{"formula": "In8NAs4Sb3", "sg": "#160", "xc": "PET-OMat-S (machine-learned potential)", "bulk modulus [GPa]": 44}